Simulation summary

## AlBN2 (space group Cm), +1% biaxial strain in the (001) plane, other dimensions held
HSE06@PBE results
calculated smallest direct gap: 4.041 eV

## Ge₂Mg₄N₈SiSn (space group P1)
PBE+D3(BJ) results
calculated smallest direct gap: 2.590 eV

## Ga2SeS, sheet, -0.5% biaxial strain in its plane
DFT-LDA results
calculated smallest direct gap: 2.418 eV

## GeSe₈Sn₃ (space group P2/m), +1% uniaxial strain parallel to [100]
HSE06@PBE results
remark: doubtful: the step to a band edge, which was taken from another method's bands, may not hold here
calculated smallest direct gap: 0.887 eV

## Al₃GaP₄ (space group P4̄3m), [001] axis strained by +1.5%, remaining dimensions unchanged
HSE06@PBE results
calculated smallest direct gap: 2.285 eV

## alpha-lithium nitride, +1% uniaxial strain parallel to [0001]
GW (G₀W₀@PBEsol) results
remark: doubtful: the differences between the cells may be largely numerical noise or rounding
calculated smallest direct gap: 2.014 eV

## BiScSeTe₂ (space group R3m)
hybrid DFT (HSE06) results
calculated smallest direct gap: 0.946 eV

## SSeSn (space group C2/m), +2% uniaxial strain parallel to [010]
PBEsol0 results
calculated smallest direct gap: 2.079 eV

## wurtzite aluminum nitride
HSE06@PBE results
calculated smallest direct gap: 5.537 eV
measured: band gap = 6.2 eV (adamantine, 300 K)

## CdMg₃O₄ (space group Cm), +5.4% [010]/[001] shear strain
PBE0@PBE results
calculated smallest direct gap: 3.937 eV

## NaNO3 (space group R32)
hybrid DFT (HSE06) results
calculated smallest direct gap: 5.367 eV

## LiInHf2O6 (space group R3), +1% uniaxial strain along [0001]
PBE0@PBE results
calculated smallest direct gap: 6.630 eV